With r2SCAN+SOC, we obtain for n-type carriers in YPSe2S2 [P-1] a Seebeck coefficient at 600 K and a carrier concentration of 1e+18 cm⁻³ of -645 μV/K, a Seebeck coefficient at 600 K and a carrier concentration of 1e+19 cm⁻³ of -447 μV/K, a Seebeck coefficient at 600 K and a carrier concentration of 1e+20 cm⁻³ of -253 μV/K and a Seebeck coefficient at 600 K and a carrier concentration of 1e+21 cm⁻³ of -87 μV/K. With HSE06+SOC, we obtain for valence-band holes in SiAs4Se8 [F-43m] a Seebeck coefficient at 600 K and a carrier concentration of 1e+18 cm⁻³ of 666 μV/K, a Seebeck coefficient at 600 K and a carrier concentration of 1e+19 cm⁻³ of 468 μV/K, a Seebeck coefficient at 600 K and a carrier concentration of 1e+20 cm⁻³ of 275 μV/K and a Seebeck coefficient at 600 K and a carrier concentration of 1e+21 cm⁻³ of 100 μV/K.